Computed values

isolated Se⁰–Sr⁰ atom pair, lowest electronic state found, relative to the separated-atom limit
functional: scalar-relativistic PBE0
remark: not checked against measurements
interaction energy ΔE_int at 0.7 Å: 639.5 eV
interaction energy ΔE_int at 0.8 Å: 391.7 eV
interaction energy ΔE_int at 0.9 Å: 253.5 eV
interaction energy ΔE_int at 1 Å: 168.9 eV
interaction energy ΔE_int at 1.1 Å: 113.7 eV
interaction energy ΔE_int at 1.2 Å: 76.59 eV

the reaction CHCHCHCCHCO* + O* → CCHCHCCHCO* + OH* on Ir(111)
functional: RPBE//rev-vdW-DF2
remark: not checked against measurements
reaction energy with each species adsorbed separately: 0.06 eV